DFT results

Calculations on a Cl atom (bonded to 2 Al; one of 2 alike) of gaseous chlorodimethylaluminium dimer ([AlMe2Cl]2) (molecule in vacuo) with RPBE ΔSCF on r²SCAN+rVV10 geometries (remark: its lab check passed, but lacked some of these elements) yield a core-level Cl 2p3/2 binding energy (from the vacuum level, calibrated to one measured line) of 205.96 eV and a core-level Cl 2p3/2 binding-energy shift (relative to Cl bonded to H in gaseous HCl) of -1.43 eV.

Calculations on the splitting of Si(OH)3-OSi(OH)3 (model cluster for SiO2) at its Si–O bond by the OH⁻ anion together with the N(CH3)4⁺ cation in aqueous medium (associative mechanism, 3 additional explicit waters, preformed etchant complex at 1 mol/L) with PBE0-D3(BJ)/SMD//B3LYP-D4 (remark: this method missed its lab check) yield a Gibbs energy barrier at 25 °C (largest rise from the reactants or any minimum reached first) of 58.1 kJ/mol and a log10 of the Eyring rate per bond in s⁻¹ (25 °C, 1 mol/L of preassociated etchant) of 2.6.

With PBEsol, we obtain for Sn substituting for Cu at the (101)[010] symmetric tilt grain boundary in θ-CuAl2 (one solute atom per 0.92 nm²) (remark: not checked against measurements; a lower structure of the clean boundary exists) a Rice-Wang change in the work of separation per solute atom (negative if embrittling) (solute at its most stable site on either fracture surface) of -1.78 eV.

Calculations on a parallel bilayer of SnS2 on HfS2 in AbC AbC stacking (sites lettered from the bottom, anions in capitals, strained to a common lattice) with r²SCAN+rVV10 (remark: not checked against measurements) yield an interlayer spacing between the facing atomic planes of 3.040 Å, an electrostatic potential step (vacuum above minus below) of -20.3 mV, an interlayer shear mode of rigid layers of 17.3 cm-1, an interlayer breathing mode of rigid layers of 32.0 cm-1 and an electron transfer from the lower layer to the upper of 0.99 ×10¹² cm⁻².

Calculations on a surface Mo atom (bonded to 10 Mo, and to Al of the adsorbate; 0.1 Å below the adsorbate-free surface's top heavy atom) beside intact adsorbed AlMe2(OiPr) on bare Mo(110) (coverage 0.89 per nm²) with RPBE ΔSCF on r²SCAN+rVV10 geometries (remark: its lab check passed, but had no case like this; at best metastable, as a reacted form is lower) yield a core-level Mo 3d5/2 binding energy (from the Fermi level, calibrated to one measured line) of 227.44 eV and a core-level Mo 3d5/2 binding-energy shift (relative to the substrate's own line) of -0.46 eV.

Calculations on a Cd dopant on a Zr site in monoclinic ZrO2 (charge 0, atom: O with 1 O at 1.48 Å and 2 Zr at 2.13 to 2.31 Å, 3.1 Å from the defect) with PBEsol ΔSCF on r²SCAN geometries (remark: such values missed their lab check; less sure, as charge may have moved towards the hole) yield a core-level O 1s binding-energy shift (relative to the same site in the perfect crystal) of 2.57 eV and a core-level O 1s binding-energy shift (relative to the mean over O's sites in the perfect crystal) of 2.35 eV.

With r2SCAN, we obtain for an O atom (bonded to 2 Ga and 1 Zn; 3.92 Å from the defect) at an O vacancy (charge +2; the missing O was bonded to 2 In and 1 Ga; nearest metals In at 2.3 Å, Ga at 2.9 Å, In at 3.0 Å, Ga at 3.7 Å and Ga at 3.8 Å) in amorphous InGaZnO4 (remark: such values missed their lab check; a learned potential made the glass) a quadrupole coupling C_Q of ¹⁷O of 5.57 MHz and a field-gradient asymmetry η of 0.81.

With PBEsol (partly with r²SCAN force constants) + Boltzmann transport (3- and 4-phonon scattering), we obtain for AlSb (remark: only informally compared with measurements) a lattice thermal conductivity at 300 K (isotopically pure) of 41.7 W/(m K).

With RPBE, we obtain for W on Al's site in RhAl (Pm-3m) (remark: not checked against measurements) a formation energy relative to that of W's most stable site (extreme Rh-rich limit, where a native defect costs no energy) of 0.00 eV, a formation energy relative to that of W's most stable site (extreme Al-rich limit, where a native defect costs no energy) of 2.07 eV and a formation energy relative to that of W's most stable site (chemical potentials midway between their two extremes) of 0.55 eV.

Calculations on initially bare anatase TiO2(101), after replacing 1.7 O per nm² by S (surface area of 1.16 nm² per cell) with r²SCAN+rVV10 yield a mean Bader charge (added S bonded to 2 Ti) of -0.85 e and a mean S-Ti bond length (added S bonded to 2 Ti) of 2.307 Å.

Calculations on the reaction Hf(NMe2)4 → C8H23HfN4* + H* (by C-H scission; Hf(NMe2)4 = tetrakis(dimethylamido)hafnium) at a full inhibitor layer of acetic acid (bound by AcOH → C2H3O2* + ½ H2; 6.7 per nm²) on bare Cu(111) (1.48 nm² cell) with rev-vdW-DF2//r²SCAN+rVV10 (remark: not checked against measurements; the inhibitors move aside, over an unknown barrier) yield a transition-state energy (relative to the separated reactants) of 0.89 eV, an activation barrier (from the adsorbed state) of 1.36 eV and a reaction energy (from the separated reactants to the adsorbed products) of -0.12 eV.

With r²SCAN+rVV10, we obtain for Ca-doped Al0.75Sc0.25N in the planar-constrained layered hexagonal phase (12.5% cation substitution, compensating vacancies at 4.17% of N sites) (fully relaxed, single Al30Sc12Ca6N46 SQS) (remark: an electronic state is unsure) a mean Bader charge of Al of 2.49 e, a mean Bader charge of Ca of 1.40 e, a mean Bader charge of Sc of 1.87 e and a mean Bader charge of N of -2.29 e.